Calculated properties

## non-crystalline GeO2, reaction Ge-O + CH3OH → Ge-OCH3 + H-O of one molecule with one Ge-O bond, state: pre-reaction complex, site: one bond selected for low TS energy, length: 1.77 Å, attacked Ge neighbours: 4 O, leaving O neighbours: 2 Ge, bond angle at leaving O: 124°
r2SCAN+rVV10 results
remark: a learned potential made the glass; other bonds change too
distance from the attacked Ge to the leaving O: 1.77 Å
distance from the attacked Ge to the molecule's O: 4.78 Å
distance from the molecule's O to the transferred H: 0.99 Å
distance from the leaving O to the transferred H: 4.48 Å